{"formula": "AlN", "case": "vacancy–Si complex (VAl–SiAl), charge -1, spin 1/2, about C1 symmetry, nucleus: N with 3 Al at 1.87 to 1.88 Å, with the most spin", "xc": "PBEsol on HSE06 geometries", "isotropic part of the nitrogen-14 hyperfine tensor [MHz]": 18.8, "¹⁴N anisotropic hyperfine constant b (A∥ = a + 2b) [MHz]": 27.5, "e²Qq/h (¹⁴N) [MHz]": 3.84, "local spin population from Voronoi analysis [electrons]": 0.613}